## Si at the Σ11 (113)[1-10] symmetric tilt grain boundary in bcc W, 1.0 solute atoms per nm²
r²SCAN results
remark: this method missed its lab check
impurity segregation energy at its preferred segregation site, relative to its preferred site in bulk tungsten (negative if bound): -1.91 eV